Calculated properties

RbCr5S8 (C2/m) (+1.5% biaxial strain in the (001) plane, other dimensions held) was studied in DFT (PBEsol), where its net magnetic moment μ equals 1.07 μB per atom.